DFT results

rev-vdW-DF2 predicts that the on-top (AbA AbA) configuration of parallel double-layer WS$_{2}$ (under -1% biaxial strain, stacking listed bottom to top, anions in uppercase) (remark: not checked against measurements; sensitive to the choice of valence shells) has an energy measured from that of the AbA BcB registry of 65.81 meV per unit cell and a vdW gap d$_{vdW}$ (atomic plane to atomic plane) of 3.646 Å.
DFT-r2SCAN gives an O atom (neighbours Ga at 1.84 Å (which has 4 O), Zn at 1.95 Å (4 O), Zn at 1.95 Å (4 O), Zn at 2.41 Å (4 O); 2.58 Å from the defect) at an O vacancy holding one H (charge +1; as H on metal; the missing O was bonded to 1 In and 2 Zn; nearest metals Zn at 1.8 Å, Zn at 1.9 Å, In at 2.8 Å, Zn at 2.8 Å and Zn at 3.3 Å) in amorphous In-Ga-Zn-O (In:Ga:Zn = 1:1:2) (remark: not checked against measurements; a learned potential made the glass; without the cell's charged background, about 0.2 eV higher per unit of positive charge; with the core hole its sign may differ) an initial-state O 1s core-level binding energy shift relative to the O average in the defect-free film of 0.53 eV and an O 1s binding energy shift without final-state effects, relative to the same atom in the absence of the defect of 0.60 eV.
HSE06 on r²SCAN+rVV10 geometries gives scandium-doped anatase TiO$_{2}$ (12 f.u. cell, 3 Ti → Sc, 1 additional Sc inserted interstitially) (lowest in energy of the arrangements tried, cell shape and volume relaxed) (remark: the same calculation in r2SCAN+rVV10 missed its lab check; the rutile cell can't hold a distortion that may lower it; these methods wrongly put other TiO2 phases below rutile) a total energy referenced to the rutile polymorph of -120.0 meV per formula unit.
rev-vdW-DF2//r²SCAN+rVV10 predicts that the reaction H* + H* → H2(g) (recombinative desorption) at the two atoms of one dimer (Si-H and Ge-H) on H-covered Si0.75Ge0.25(001)-2×1, strained to the lattice of Si (−1.0%) (2.36 nm² cell) (remark: not checked against measurements; one random arrangement of the alloy; other bonds change too; the surface rearranged as it relaxed) has a reaction energy including product desorption of 1.46 eV, a reaction energy to the adsorbed products, before desorption of 1.40 eV and an energy of desorption of the gaseous product of 0.06 eV.
DFT-PBEsol predicts that GaAs in F-43m (in compression along [111], other stresses relaxed) has a compressive Cauchy stress at a compressive strain of 0.8% of 1.06 GPa, a compressive Cauchy stress at a compressive strain of 2% of 2.66 GPa, a compressive Cauchy stress at a compressive strain of 4% of 5.33 GPa, a compressive Cauchy stress at a compressive strain of 6% of 8.11 GPa, a compressive Cauchy stress at a compressive strain of 8% of 10.5 GPa and a compressive Cauchy stress at a compressive strain of 10% of 13.1 GPa.
ωB97X-D3(BJ) predicts that the transition state of the gas-phase silylation TiCpCl3 + SiH4 → Ti(SiH3)Cl3 + CpH (on the S = 0 spin surface) has a r(Ti–C) for the bond being broken of 2.38 Å, a MBO(Ti–C) for the breaking bond of 0.94, a r(H–Si) for the bond being broken of 1.91 Å, a MBO(H–Si) for the breaking bond of 0.26, a length of the forming Ti–Si bond of 2.68 Å and a MBO of the forming Ti–Si bond of 0.65.
r²SCAN+rVV10 predicts that an N atom (in a molecule with no bond to the surface; bonded to 2 C and Si; accepting an H bond from O; one of 2 alike) of intact adsorbed SiMe2(NMe2)2 on amorphous SiO2 with 4.1 OH per nm² (coverage 0.69 per nm²) (remark: one small patch, and a learned potential made the glass; the surface is metastable, as it has a lower form) has a N–C bond length of 1.47 Å, a N–Si bond length of 1.76 Å, a length of the hydrogen bond accepted from oxygen, measured between H and the acceptor of 1.72 Å and a vertical offset Δz from the highest non-H atom of the pre-adsorption surface of 1.8 Å.
PBE0-D3(BJ) predicts that gaseous Ti(SiH3)(NMe2)3 has a total dipole moment of 3.79 D, an E$_{HOMO}$ of -6.25 eV, a calculated HOMO–LUMO gap of 5.43 eV, an E$_{ZPE}$ of 707.0 kJ/mol, a standard molar entropy at 298 K of 568 J/(mol K) and a calculated harmonic wavenumber of the strongest IR absorption band of 2984 1/cm.
harmonic transition-state theory on optB88-vdW//rev-vdW-DF2 predicts that the reaction Ru(acac)* + H* → Ru* + Hacac* on Ru/Si-terminated CsCl-type RuSi(110) (Hacac: acetylacetone (enol), acac: acetylacetonate) (remark: the same calculation in rev-vdW-DF2 missed its lab check on barriers; only an estimate, as no saddle converged) has a log10 of the forward rate constant in s⁻¹ at 200 °C, per site at unit coverages of -3.9, a log10 of the forward rate constant in s⁻¹ at 300 °C, per site at unit coverages of -1.0, a log10 of the forward rate constant in s⁻¹ at 400 °C, per site at unit coverages of 1.0 and a base-10 logarithm of the per-site reverse rate constant in s⁻¹ at 300 °C and unit coverages of 9.3.
r²SCAN+rVV10//rev-vdW-DF2 predicts that the reaction Ru(dmbd)(CO)3* → Ru(CO)3* + dmbd* on Ru(0001) precovered with 0.6 dmbd per nm² (1.59 nm² cell, dmbd: 2,3-dimethylbutadiene) (remark: the same calculation in rev-vdW-DF2 missed its lab check on clean surfaces' barriers; a ligand is bound by another atom than usual; DFT didn't follow the whole path) has an energy barrier for the surface reaction from the adsorbed initial state of 1.47 eV.
ωB97M-V/SMD//B3LYP-D4 with no outer waters gives the aqueous half-reaction [PtCl(OH)3(H2O)2] + 2 H⁺ + 2 e⁻ ⇌ [PtCl(OH)(H2O)2] + 2 H2O (remark: this method missed its lab check; the method's mean absolute error on like measurements is 0.49 V) a standard electrode potential vs SHE of 1.15 V.
B3LYP-D4/C-PCM predicts that the Ge–Si oxidation reaction between HO$_{2}$⁻ and the GeH$_{2}$(SiH$_{3}$)–SiH$_{3}$ molecular cluster model of SiGe in aqueous solution (oxidation via a stepwise pathway, no additional explicit solvent water, etchant at 1 M) (remark: this method missed its lab check; with so few waters the separated reactants lie too high, so the etchant seems too reactive; ωB97M-V's barriers for Ge and SiGe are far above those from measured etch rates) has a ΔG at 25 °C from the lower to the upper of the two points defining the ωB97M-V barrier of 21.4 kJ/mol.
RPBE on r²SCAN geometries predicts that Co migration by the vacancy mechanism in TiN in Fm-3m (on Ti's site, paired with a vacancy of Ti) (remark: the same calculation in r2SCAN missed its lab check) has a diffusion activation energy at constant vacancy concentration of 2.72 eV.
CCSD(T)//ωB97X-D3(BJ) gives the gas-phase dissociative ionization e⁻ + In(NHMe) → In⁺ + NHMe + 2 e⁻ (remark: not checked against measurements) a thermochemical onset at 0 K of 8.49 eV.
RPBE//rev-vdW-DF2 predicts that the bond-breaking step that turns adsorbed SiHCl$_{3}$ into adsorbed SiCl$_{3}$ plus hydrogen adatom on Ni/Si-terminated NiSi(111) (remark: the reactant is unbound in this method, so this means little) has an energy barrier for the surface reaction from the adsorbed initial state of 0.51 eV.
B2GP-PLYP-D3(BJ)//ωB97X-D3(BJ) gives the Mo(OH) + F⁺ + 2e⁻ channel in the electron ionization of gas-phase MoF(OH) (remark: not checked against measurements) a thermochemical onset at 0 K of 22.80 eV.